Simulation summary

crystal  case  method  remark  result
α-cristobalite SiO2(101) with 4.9 single silanols per nm²  reaction O-Cr(C5H5)* + H2O → O-Cr(OH)* + CpH (co-reactant's ligand exchange; following O-H* + CrCp2 → O-Cr(C5H5)* + CpH; the grafted Cr is bonded to one O and one OH of the surface), 1.63 nm² cell  transition-state theory on RPBE//r²SCAN+rVV10  r2SCAN+rVV10 missed its lab check on barriers; a lower path may exist  log10 of the rate of crossing the barrier in s⁻¹ (from the gas at 1 Torr, per free site, 100 °C) -8.9; log10 of the rate of crossing the barrier in s⁻¹ (from the gas at 1 Torr, per free site, 200 °C) -6.8; log10 of the rate of crossing the barrier in s⁻¹ (from the gas at 1 Torr, per free site, 300 °C) -5.5; log10 of the rate of crossing the barrier in s⁻¹ (from the gas at 1 Torr, per free site, 400 °C) -4.5; log10 of the rate constant of crossing the barrier in s⁻¹ (from the adsorbed state, 100 °C) -3.4; log10 of the rate constant of crossing the barrier in s⁻¹ (from the adsorbed state, 200 °C) -0.2
hydroxylated wurtzite ZnO(0001) (5.6 bridging OH nm⁻²)  reaction O-Sn(iPr)(NMe2)2* + H2O → O-Sn(iPr)(NMe2)(OH)* + HNMe2 (co-reactant's ligand exchange; following O-H* + Sn(iPr)(NMe2)3 → O-Sn(iPr)(NMe2)2* + HNMe2; the grafted Sn is bonded to one O and one OH of the surface), A = 1.08 nm² per surface cell  transition-state theory on RPBE//r²SCAN+rVV10  r2SCAN+rVV10 missed its lab check on barriers; a higher saddle may lie on the way; a lower path may exist; the barrier may be largely the molecule's release from another site; the polar slab has an unscreened field  log10 of the rate of crossing the barrier in s⁻¹ (from the gas at 1 Torr, per free site, 200 °C) 0.7; log10 of the rate of crossing the barrier in s⁻¹ (from the gas at 1 Torr, per free site, 300 °C) 0.9; log10 of the rate of crossing the barrier in s⁻¹ (from the gas at 1 Torr, per free site, 400 °C) 1.1; log10 of the rate constant of crossing the barrier in s⁻¹ (from the adsorbed state, 100 °C) 5.6; log10 of the rate constant of crossing the barrier in s⁻¹ (from the adsorbed state, 200 °C) 7.3; log10 of the rate constant of crossing the barrier in s⁻¹ (from the adsorbed state, 300 °C) 8.4
H/Ge(111) at a coverage of one H on every top-layer Ge atom  etch step (*Ge)GeHCl2 + H2O(g) → *GeH + GeHCl2(OH)(g) (H2O breaking the last Ge-Ge back bond), simulation cell of 1.25 nm²  transition-state theory on RPBE//r²SCAN+rVV10  r2SCAN+rVV10 missed its lab check on barriers  log10 of the rate of crossing the barrier in s⁻¹ (from the gas at 1 Torr, per free site, 25 °C) -27.2; log10 of the rate of crossing the barrier in s⁻¹ (from the gas at 1 Torr, per free site, 250 °C) -14.7; log10 of the rate of crossing the barrier in s⁻¹ (from the gas at 1 Torr, per free site, 600 °C) -7.9
InP(001) 2×2 surface under H coverage  reaction In(CH3)3(g) + H* → In(CH3)2* + CH4(g) (exchange with a surface group; the molecule's C atom bonds to the surface group's H atom, and the rest of the molecule stays on the surface) at a surface P atom, each dimer carrying one hydrogen atom, supercell area 1.39 nm²  transition-state theory on rev-vdW-DF2//r²SCAN+rVV10  not checked against measurements  log10 of the rate of crossing the barrier in s⁻¹ (from the gas at 1 Torr, per free site, 400 °C) 0.2; log10 of the rate of crossing the barrier in s⁻¹ (from the gas at 1 Torr, per free site, 550 °C) 0.3; log10 of the rate of crossing the barrier in s⁻¹ (from the gas at 1 Torr, per free site, 700 °C) 0.3; log10 of the rate constant of crossing the barrier in s⁻¹ (from the adsorbed state, 400 °C) 6.9; log10 of the rate constant of crossing the barrier in s⁻¹ (from the adsorbed state, 550 °C) 7.9; log10 of the rate constant of crossing the barrier in s⁻¹ (from the adsorbed state, 700 °C) 8.6
otherwise H-covered GaN(0001)  reaction N2H4(g) + C2H5* → N2H3* + C2H6(g) (exchange with a surface group; the molecule's H atom bonds to the surface group's C atom, and the rest of the molecule stays on the surface) at a surface Ga atom, H on three top atoms in four, a neighbouring Ga bears H, 1.05 nm² cell  transition-state theory on RPBE//r²SCAN+rVV10  not checked against measurements; the barrier may be largely the molecule's release from another site  log10 of the rate of crossing the barrier in s⁻¹ (from the gas at 1 Torr, per free site, 700 °C) -0.4; log10 of the rate of crossing the barrier in s⁻¹ (from the gas at 1 Torr, per free site, 900 °C) 0.0; log10 of the rate of crossing the barrier in s⁻¹ (from the gas at 1 Torr, per free site, 1100 °C) 0.3; log10 of the rate constant of crossing the barrier in s⁻¹ (from the adsorbed state, 700 °C) 6.4; log10 of the rate constant of crossing the barrier in s⁻¹ (from the adsorbed state, 900 °C) 7.5; log10 of the rate constant of crossing the barrier in s⁻¹ (from the adsorbed state, 1100 °C) 8.3
pristine (110) facet of AlAs  reaction Sb(CH3)3(g) → Sb(CH3)2* + CH3* (dissociative adsorption; Sb(CH3)2 goes to the As atom and CH3 to the Al atom) at two bonded surface atoms (bare Al and bare As), in-plane supercell area of 1.36 nm²  transition-state theory on rev-vdW-DF2//r²SCAN+rVV10  r2SCAN+rVV10 missed its lab check on barriers; a higher saddle may lie on the way  log10 of the rate of crossing the barrier in s⁻¹ (from the gas at 1 Torr, per free site, 400 °C) -1.8; log10 of the rate of crossing the barrier in s⁻¹ (from the gas at 1 Torr, per free site, 550 °C) -1.2; log10 of the rate of crossing the barrier in s⁻¹ (from the gas at 1 Torr, per free site, 700 °C) -0.8; log10 of the rate constant of crossing the barrier in s⁻¹ (from the adsorbed state, 400 °C) 2.6; log10 of the rate constant of crossing the barrier in s⁻¹ (from the adsorbed state, 550 °C) 4.6; log10 of the rate constant of crossing the barrier in s⁻¹ (from the adsorbed state, 700 °C) 5.9
CuCl(110)  ligand transfer Cl* + SiI(CH3)3 → I* + SiCl(CH3)3, which hands I to a top Cu atom (originally bonded to 3 Cl), 1.60 nm² cell  transition-state theory on r²SCAN+rVV10  this method missed its lab check on barriers; the whole slab distorted, so it may not be the real surface  log10 of the rate of crossing the barrier in s⁻¹ (from the gas at 1 Torr, per free site, 150 °C) -4.5; log10 of the rate of crossing the barrier in s⁻¹ (from the gas at 1 Torr, per free site, 250 °C) -3.6; log10 of the rate of crossing the barrier in s⁻¹ (from the gas at 1 Torr, per free site, 350 °C) -3.0; log10 of the rate constant of crossing the barrier in s⁻¹ (from the adsorbed state, 150 °C) -0.8; log10 of the rate constant of crossing the barrier in s⁻¹ (from the adsorbed state, 250 °C) 1.6; log10 of the rate constant of crossing the barrier in s⁻¹ (from the adsorbed state, 350 °C) 3.3
amorphous Si2N2O with NH2, OH and NH surface densities of 1.7, 3.4 and 3.4 nm⁻², respectively  etch step (*NH)2(*O)SiF + H2O(g) → (*NH)2SiF(OH) + *OH (H2O breaking the Si-O back bond), initial-state bond distances at the Si site: 1.59 Å to F, 1.64 Å to O, 1.69 and 1.71 Å to N, with the 1.64 Å bond breaking, surface cell of 1.18 nm²  transition-state theory on r²SCAN+rVV10  this method missed its lab check on barriers; a lower path may exist; its edge-sharing tetrahedra may be unusually reactive; one patch of a glass that a learned potential made; one site of one small amorphous model; the surface is metastable, as it has a lower form  log10 of the rate of crossing the barrier in s⁻¹ (from the gas at 1 Torr, per free site, 25 °C) -20.5; log10 of the rate of crossing the barrier in s⁻¹ (from the gas at 1 Torr, per free site, 250 °C) -10.8; log10 of the rate of crossing the barrier in s⁻¹ (from the gas at 1 Torr, per free site, 600 °C) -5.5; log10 of the rate constant of crossing the barrier in s⁻¹ (from the adsorbed state, 25 °C) -18.4; log10 of the rate constant of crossing the barrier in s⁻¹ (from the adsorbed state, 250 °C) -5.0; log10 of the rate constant of crossing the barrier in s⁻¹ (from the adsorbed state, 600 °C) 2.1
fluorinated β-Ga2O3(010) slab with a terminal F density of 2.9 nm⁻² and a bridging F density of 8.7 nm⁻²  etch step *GaF2 + HCl(g) → *GaF2-Cl + H (on 1 O) (HCl splitting its H-Cl bond), at a site with one Ga that starts bonded to F at 1.75, F at 1.99, O at 1.87, O at 1.87 and O at 2.05 Å, 1.37 nm² cell  transition-state theory on HSE06-D3(BJ)//r²SCAN+rVV10  not checked against measurements; the surface is metastable, as it has a lower form  log10 of the rate of crossing the barrier in s⁻¹ (from the gas at 1 Torr, per free site, 25 °C) 3.9; log10 of the rate of crossing the barrier in s⁻¹ (from the gas at 1 Torr, per free site, 250 °C) 3.1; log10 of the rate of crossing the barrier in s⁻¹ (from the gas at 1 Torr, per free site, 600 °C) 2.8; log10 of the rate constant of crossing the barrier in s⁻¹ (from the adsorbed state, 25 °C) 4.5; log10 of the rate constant of crossing the barrier in s⁻¹ (from the adsorbed state, 250 °C) 7.9; log10 of the rate constant of crossing the barrier in s⁻¹ (from the adsorbed state, 600 °C) 9.8
monoclinic HfO2(-111), hydroxylated with 2.3 nm⁻² terminal OH, 2.3 nm⁻² bridging OH and 2.3 nm⁻² H2O  reaction O-H* + GaMe3 → O-GaMe2* + CH4 (first ligand exchange), A = 1.31 nm² per surface cell  transition-state theory on HSE06-D3(BJ)//r²SCAN+rVV10  r2SCAN+rVV10 missed its lab check on barriers  log10 of the rate of crossing the barrier in s⁻¹ (from the gas at 1 Torr, per free site, 200 °C) 4.3; log10 of the rate of crossing the barrier in s⁻¹ (from the gas at 1 Torr, per free site, 300 °C) 3.5; log10 of the rate of crossing the barrier in s⁻¹ (from the gas at 1 Torr, per free site, 400 °C) 3.0
(2×1) Si0.5Ge0.5(100) with one hydrogen atom chemisorbed on each atom of the surface dimers  etch step (*Ge)(*Si)GeF2 + HF(g) → (*Si)GeF3 + *GeH (HF breaking the Ge-Ge back bond; once the site has reacted with 1 HF), at the Ge (initially F 1.75/1.77 Å, Si 2.39 Å, Ge 2.43 Å) where the 2.43 Å bond breaks, 1.22 nm² cell area  transition-state theory on RPBE//r²SCAN+rVV10  r2SCAN+rVV10 missed its lab check on barriers; one random arrangement of the alloy  log10 of the rate of crossing the barrier in s⁻¹ (from the gas at 1 Torr, per free site, 25 °C) -25.7; log10 of the rate of crossing the barrier in s⁻¹ (from the gas at 1 Torr, per free site, 250 °C) -13.4; log10 of the rate of crossing the barrier in s⁻¹ (from the gas at 1 Torr, per free site, 600 °C) -6.8
Si(100)-(2×1), with one Cl on each dimer atom  etch step (*Si)2(*SiCl)SiCl + ClF(g) → (*Si)2SiClF + *SiCl2 (ClF breaking the Si-Si dimer bond), 1.18 nm² cell  transition-state theory on r²SCAN+rVV10  this method missed its lab check on barriers; a lower path may exist; for an etchant aimed at that atom, though a free one may go elsewhere  log10 of the rate of crossing the barrier in s⁻¹ (from the gas at 1 Torr, per free site, 25 °C) -4.1; log10 of the rate of crossing the barrier in s⁻¹ (from the gas at 1 Torr, per free site, 250 °C) -1.3; log10 of the rate of crossing the barrier in s⁻¹ (from the gas at 1 Torr, per free site, 600 °C) 0.3; log10 of the rate constant of crossing the barrier in s⁻¹ (from the adsorbed state, 25 °C) 2.9; log10 of the rate constant of crossing the barrier in s⁻¹ (from the adsorbed state, 250 °C) 6.8
pristine monoclinic WO3(001)  etch step NF3(g) → F (on 1 W) + NF2 (on 1 O) (NF3 breaking its N-F bond), surface area of 1.08 nm² per cell  transition-state theory on r²SCAN+rVV10  not checked against measurements  log10 of the rate of crossing the barrier in s⁻¹ (from the gas at 1 Torr, per free site, 25 °C) -4.0; log10 of the rate of crossing the barrier in s⁻¹ (from the gas at 1 Torr, per free site, 250 °C) -1.7; log10 of the rate of crossing the barrier in s⁻¹ (from the gas at 1 Torr, per free site, 600 °C) -0.4; log10 of the rate constant of crossing the barrier in s⁻¹ (from the adsorbed state, 25 °C) -0.1; log10 of the rate constant of crossing the barrier in s⁻¹ (from the adsorbed state, 250 °C) 5.2; log10 of the rate constant of crossing the barrier in s⁻¹ (from the adsorbed state, 600 °C) 8.1
(0001)-oriented β-Si3N4 covered by NH2 and NH species at respective areal densities of 6.0 and 6.0 per nm²  etch step (*N)2(*NH)SiCl + H2O(g) → (*N)2(*NH)Si(OH) + HCl(g) (H2O replacing Cl), simulation cell of 1.50 nm²  transition-state theory on RPBE//r²SCAN+rVV10  r2SCAN+rVV10 missed its lab check on barriers; the saddle may be that of another motion  log10 of the rate of crossing the barrier in s⁻¹ (from the gas at 1 Torr, per free site, 25 °C) -19.6; log10 of the rate of crossing the barrier in s⁻¹ (from the gas at 1 Torr, per free site, 250 °C) -9.6; log10 of the rate of crossing the barrier in s⁻¹ (from the gas at 1 Torr, per free site, 600 °C) -4.2
H/4H-SiC(000-1) at a coverage of one H on every surface C site  etch step H2O2(g) → H2O (near the surface, with no covalent bond to it) + O (on the site's neighbour Si and a further C), with the surface's Si-C parted (the first reaction of H2O2 near the C-Si back bond of (*Si)3CH), simulation cell of 0.98 nm²  transition-state theory on rev-vdW-DF2//r²SCAN+rVV10  r2SCAN+rVV10 missed its lab check on barriers; a structure isn't fully relaxed; another bond may react more easily; on the hexagonally stacked one of this polytype's two terraces  log10 of the rate of crossing the barrier in s⁻¹ (from the gas at 1 Torr, per free site, 25 °C) -19.3; log10 of the rate of crossing the barrier in s⁻¹ (from the gas at 1 Torr, per free site, 250 °C) -9.9; log10 of the rate of crossing the barrier in s⁻¹ (from the gas at 1 Torr, per free site, 600 °C) -4.7; log10 of the rate constant of crossing the barrier in s⁻¹ (from the adsorbed state, 25 °C) -12.7; log10 of the rate constant of crossing the barrier in s⁻¹ (from the adsorbed state, 250 °C) -2.4
unpassivated clean GaAs(110) surface  reaction GeH4(g) → GeH3* + H* (dissociative adsorption; GeH3 goes to the Ga atom and H to the As atom) at two bonded surface atoms (bare Ga and bare As), A = 1.35 nm² per surface cell  transition-state theory on RPBE//r²SCAN+rVV10  r2SCAN+rVV10 missed its lab check on barriers  log10 of the rate of crossing the barrier in s⁻¹ (from the gas at 1 Torr, per free site, 400 °C) -6.5; log10 of the rate of crossing the barrier in s⁻¹ (from the gas at 1 Torr, per free site, 550 °C) -4.6; log10 of the rate of crossing the barrier in s⁻¹ (from the gas at 1 Torr, per free site, 700 °C) -3.2
(0001) surface of AlN, hydrogen-terminated away from the reaction site  reaction InCH3(g) + NH2* → NH(InH(CH3))* (insertion in a surface bond) at a surface Al atom, 0.75 ML H coverage, H on an adjacent Al, 1.00 nm² surface cell  transition-state theory on HSE06-D3(BJ)//r²SCAN+rVV10  not checked against measurements; a higher saddle may lie on the way; a lower path may exist; the path was followed in a higher electronic state; the surface rearranged as it relaxed  log10 of the rate of crossing the barrier in s⁻¹ (from the gas at 1 Torr, per free site, 1100 °C) 1.0; log10 of the rate of crossing the barrier in s⁻¹ (from the gas at 1 Torr, per free site, 1350 °C) 1.3; log10 of the rate of crossing the barrier in s⁻¹ (from the gas at 1 Torr, per free site, 1600 °C) 1.6; log10 of the rate constant of crossing the barrier in s⁻¹ (from the adsorbed state, 1100 °C) 2.2; log10 of the rate constant of crossing the barrier in s⁻¹ (from the adsorbed state, 1350 °C) 3.9; log10 of the rate constant of crossing the barrier in s⁻¹ (from the adsorbed state, 1600 °C) 5.1
LaF3(0001)  ligand transfer F* + Ga(CH3)3 → CH3* + GaF(CH3)2, which hands CH3 to a top La atom (originally bonded to 9 F), surface area of 1.33 nm² per cell  transition-state theory on ωB97M-V//r²SCAN+rVV10  r2SCAN+rVV10 missed its lab check on barriers; a higher saddle may lie on the way; a lower path may exist; the products lie above the transition state  log10 of the rate of crossing the barrier in s⁻¹ (from the gas at 1 Torr, per free site, 150 °C) -10.6; log10 of the rate of crossing the barrier in s⁻¹ (from the gas at 1 Torr, per free site, 250 °C) -8.7; log10 of the rate of crossing the barrier in s⁻¹ (from the gas at 1 Torr, per free site, 350 °C) -7.5; log10 of the rate constant of crossing the barrier in s⁻¹ (from the adsorbed state, 150 °C) -9.5; log10 of the rate constant of crossing the barrier in s⁻¹ (from the adsorbed state, 250 °C) -5.4; log10 of the rate constant of crossing the barrier in s⁻¹ (from the adsorbed state, 350 °C) -2.6
bare Rh(111) facet  reaction SiCl4 → SiCl3* + Cl* (dissociative adsorption), A = 0.99 nm² per surface cell  transition-state theory on RPBE//r²SCAN+rVV10  r2SCAN+rVV10 missed its lab check on barriers; its electronic state is in doubt; r2SCAN+rVV10's magnetism here may be an artefact  log10 of the rate of crossing the barrier in s⁻¹ (from the gas at 1 Torr, per free site, 100 °C) -16.2; log10 of the rate of crossing the barrier in s⁻¹ (from the gas at 1 Torr, per free site, 200 °C) -12.4; log10 of the rate of crossing the barrier in s⁻¹ (from the gas at 1 Torr, per free site, 300 °C) -9.9; log10 of the rate of crossing the barrier in s⁻¹ (from the gas at 1 Torr, per free site, 400 °C) -8.1
clean InN(000-1)-2×2 with In adatoms  reaction H2(g) → H* + H* (dissociative adsorption; H goes to the N rest atom and H to the In adatom) at an adatom and the nearest rest atom (bare In and bare N), 1.30 nm² cell  transition-state theory on HSE06-D3(BJ)//r²SCAN+rVV10  r2SCAN+rVV10 missed its lab check on barriers  log10 of the rate of crossing the barrier in s⁻¹ (from the gas at 1 Torr, per free site, 400 °C) 2.8; log10 of the rate of crossing the barrier in s⁻¹ (from the gas at 1 Torr, per free site, 550 °C) 3.0; log10 of the rate of crossing the barrier in s⁻¹ (from the gas at 1 Torr, per free site, 700 °C) 3.1
InF3(01-12)  ligand transfer F* + HBr → Br* + HF, which hands Br to a top In atom (originally bonded to 6 F), surface area of 1.17 nm² per cell  transition-state theory on ωB97M-V//r²SCAN+rVV10  r2SCAN+rVV10 missed its lab check on barriers  log10 of the rate of crossing the barrier in s⁻¹ (from the gas at 1 Torr, per free site, 150 °C) 4.6; log10 of the rate of crossing the barrier in s⁻¹ (from the gas at 1 Torr, per free site, 250 °C) 4.3; log10 of the rate of crossing the barrier in s⁻¹ (from the gas at 1 Torr, per free site, 350 °C) 4.1; log10 of the rate constant of crossing the barrier in s⁻¹ (from the adsorbed state, 150 °C) 10.6; log10 of the rate constant of crossing the barrier in s⁻¹ (from the adsorbed state, 250 °C) 10.9; log10 of the rate constant of crossing the barrier in s⁻¹ (from the adsorbed state, 350 °C) 11.2
(-111) surface of β-ZrF4  ligand transfer F* + Ga(CH3)3 → CH3* + GaF(CH3)2, which hands CH3 to a top Zr atom (originally bonded to 6 F), surface area of 1.80 nm² per cell  transition-state theory on ωB97M-V//r²SCAN+rVV10  r2SCAN+rVV10 missed its lab check on barriers; a higher saddle may lie on the way; a lower path may exist; the products lie above the transition state  log10 of the rate of crossing the barrier in s⁻¹ (from the gas at 1 Torr, per free site, 150 °C) 0.3; log10 of the rate of crossing the barrier in s⁻¹ (from the gas at 1 Torr, per free site, 250 °C) 0.1; log10 of the rate of crossing the barrier in s⁻¹ (from the gas at 1 Torr, per free site, 350 °C) -0.1; log10 of the rate constant of crossing the barrier in s⁻¹ (from the adsorbed state, 150 °C) 5.6; log10 of the rate constant of crossing the barrier in s⁻¹ (from the adsorbed state, 250 °C) 6.6; log10 of the rate constant of crossing the barrier in s⁻¹ (from the adsorbed state, 350 °C) 7.3
hydroxylated monoclinic ZrO2(-111), with 4.5 bridging OH per nm²  reaction O-Ti(OiPr)3* + H2O → O-Ti(OH)(OiPr)2* + iPrOH (co-reactant's ligand exchange; following O-H* + Ti(OiPr)4 → O-Ti(OiPr)3* + iPrOH; the grafted Ti is bonded to two O of the surface), 1.33 nm² cell  transition-state theory on rev-vdW-DF2//r²SCAN+rVV10  r2SCAN+rVV10 missed its lab check on barriers; the products lie above the transition state  log10 of the rate of crossing the barrier in s⁻¹ (from the gas at 1 Torr, per free site, 100 °C) -1.3; log10 of the rate of crossing the barrier in s⁻¹ (from the gas at 1 Torr, per free site, 200 °C) -0.6; log10 of the rate of crossing the barrier in s⁻¹ (from the gas at 1 Torr, per free site, 300 °C) -0.1; log10 of the rate of crossing the barrier in s⁻¹ (from the gas at 1 Torr, per free site, 400 °C) 0.2; log10 of the rate constant of crossing the barrier in s⁻¹ (from the adsorbed state, 100 °C) 2.0; log10 of the rate constant of crossing the barrier in s⁻¹ (from the adsorbed state, 200 °C) 4.0
bare Ta(110)  reaction SiCl4 → SiCl3* + Cl* (dissociative adsorption), 1.23 nm² cell  transition-state theory on rev-vdW-DF2//r²SCAN+rVV10  r2SCAN+rVV10 missed its lab check on barriers  log10 of the rate of crossing the barrier in s⁻¹ (from the gas at 1 Torr, per free site, 200 °C) 4.3; log10 of the rate of crossing the barrier in s⁻¹ (from the gas at 1 Torr, per free site, 300 °C) 3.9; log10 of the rate of crossing the barrier in s⁻¹ (from the gas at 1 Torr, per free site, 400 °C) 3.7; log10 of the rate constant of crossing the barrier in s⁻¹ (from the adsorbed state, 100 °C) 11.5; log10 of the rate constant of crossing the barrier in s⁻¹ (from the adsorbed state, 200 °C) 11.7; log10 of the rate constant of crossing the barrier in s⁻¹ (from the adsorbed state, 300 °C) 11.9
bare GeO2 rutile (110)  etch step NF3(g) → F (on 1 Ge) + NF2 (on 1 O) (NF3 breaking its N-F bond), simulation cell of 1.07 nm²  transition-state theory on RPBE//r²SCAN+rVV10  not checked against measurements; sensitive to the slab's thickness  log10 of the rate of crossing the barrier in s⁻¹ (from the gas at 1 Torr, per free site, 25 °C) -13.0; log10 of the rate of crossing the barrier in s⁻¹ (from the gas at 1 Torr, per free site, 250 °C) -6.8; log10 of the rate of crossing the barrier in s⁻¹ (from the gas at 1 Torr, per free site, 600 °C) -3.4
W(110)-(2×1)-O surface (0.5 ML, threefold hollow sites)  reaction H2O → OH* + H* (dissociative adsorption), A = 1.13 nm² per surface cell  transition-state theory on RPBE//r²SCAN+rVV10  r2SCAN+rVV10 missed its lab check on barriers  log10 of the rate of crossing the barrier in s⁻¹ (from the gas at 1 Torr, per free site, 300 °C) 0.4; log10 of the rate of crossing the barrier in s⁻¹ (from the gas at 1 Torr, per free site, 400 °C) 0.7
otherwise adsorbate-free AlSb(110) surface  reaction H2(g) + Cl* → H* + HCl(g) (exchange with a surface group; the molecule's H atom bonds to the surface group's Cl atom, and the rest of the molecule stays on the surface) at a surface Al atom, neighbouring Sb site occupied by H, cell area 1.61 nm²  transition-state theory on ωB97M-V//r²SCAN+rVV10  not checked against measurements  log10 of the rate of crossing the barrier in s⁻¹ (from the gas at 1 Torr, per free site, 400 °C) -10.4; log10 of the rate of crossing the barrier in s⁻¹ (from the gas at 1 Torr, per free site, 550 °C) -7.7; log10 of the rate of crossing the barrier in s⁻¹ (from the gas at 1 Torr, per free site, 700 °C) -5.9
bare rutile SnO2(110)  etch step PF3(g) → F (on 1 Sn) + PF2 (on 1 O and 1 Sn) (PF3 breaking its P-F bond), 1.29 nm² cell  transition-state theory on RPBE//r²SCAN+rVV10  not checked against measurements; sensitive to the slab's thickness  log10 of the rate of crossing the barrier in s⁻¹ (from the gas at 1 Torr, per free site, 250 °C) -4.0; log10 of the rate of crossing the barrier in s⁻¹ (from the gas at 1 Torr, per free site, 600 °C) -1.8
glassy HfOF2  ligand transfer F* + HCl → Cl* + HF, which hands Cl to a top Hf atom (originally bonded to 6 F), surface area of 1.39 nm² per cell  transition-state theory on rev-vdW-DF2//r²SCAN+rVV10  r2SCAN+rVV10 missed its lab check on barriers; one site of one small amorphous model; the barrier may be largely the molecule's release from another site; the products lie above the transition state  log10 of the rate of crossing the barrier in s⁻¹ (from the gas at 1 Torr, per free site, 150 °C) 0.5; log10 of the rate of crossing the barrier in s⁻¹ (from the gas at 1 Torr, per free site, 250 °C) 0.8; log10 of the rate of crossing the barrier in s⁻¹ (from the gas at 1 Torr, per free site, 350 °C) 1.1; log10 of the rate constant of crossing the barrier in s⁻¹ (from the adsorbed state, 150 °C) 5.5; log10 of the rate constant of crossing the barrier in s⁻¹ (from the adsorbed state, 250 °C) 6.9; log10 of the rate constant of crossing the barrier in s⁻¹ (from the adsorbed state, 350 °C) 7.8